DFT results

Zn₂SiO₄ in non-crystalline form, reaction Zn-O + HCl → Zn-Cl + H-O of one molecule with one Zn-O bond, one bond picked for a low TS: Zn–O = 2.04 Å, attacked Zn CN 5 (O), leaving O with 1 Si and 2 Zn, angles to bond 104° and 125°, in the product; r²SCAN+rVV10 (remark: a learned potential made the glass; other bonds change too; the molecule falls apart with no barrier); distance from the attacked Zn to the leaving O 2.57 Å; distance from the attacked Zn to the molecule's Cl 2.52 Å; distance from the molecule's Cl to the transferred H 2.02 Å; distance from the leaving O to the transferred H 0.99 Å
InGaZnO₄ in non-crystalline form, reaction Zn-O + HBr → Zn-Br + H-O of one molecule with one Zn-O bond, at one 1.97 Å bond picked as typical, with the attacked Zn bonded to 4 O, and the leaving O to 1 Zn, 1 Ga and 2 In at angles of 104°, 106° and 112° to the bond, in the product; r²SCAN+rVV10 (remark: a learned potential made the glass; other bonds change too; the molecule falls apart with no barrier); distance from the attacked Zn to the leaving O 3.50 Å; distance from the attacked Zn to the molecule's Br 2.70 Å; distance from the molecule's Br to the transferred H 2.71 Å; distance from the leaving O to the transferred H 1.00 Å